We ran r²SCAN+D4 on rhombohedral Bi$_{2}$Sb$_{2}$Te$_{3}$ (R$\bar{3}$m, rhombohedral) and found that its rigidity modulus is 20 GPa and its Young's modulus is 50 GPa.

We ran DFT (r2SCAN) on cubic Nb$_{2}$OF$_{4}$ (Im$\bar{3}$m, cubic) and found that its rigidity modulus is 37 GPa and its Young's modulus is 101 GPa.

When monoclinic LiWO$_{2}$ (C2/c, monoclinic) is calculated with r²SCAN+U, the rigidity modulus is 40 GPa and the Young's modulus is 106 GPa.

We ran DFT (r2SCAN) on TlBiS2 (R-3m) and found that its rigidity modulus is 24 GPa and its Young's modulus is 61 GPa.

We ran DFT (r2SCAN) on monoclinic Ag$_{2}$Zn$_{2}$ThSiO$_{4}$(AsO$_{4}$)$_{2}$ (C2/c, monoclinic) and found that its rigidity modulus is 31 GPa and its Young's modulus is 85 GPa.

When rhombohedral ZrTaC$_{2}$ (R$\bar{3}$m, rhombohedral) is calculated with DFT (r2SCAN), the rigidity modulus is 209 GPa and the Young's modulus is 503 GPa.

We ran r²SCAN+U on hexagonal dysprosium manganite (P6$_{3}$cm, hexagonal) and found that its rigidity modulus is 78 GPa and its Young's modulus is 202 GPa.

When GaCrF6 (R32) is calculated with r²SCAN+U, the rigidity modulus is 48 GPa and the Young's modulus is 106 GPa.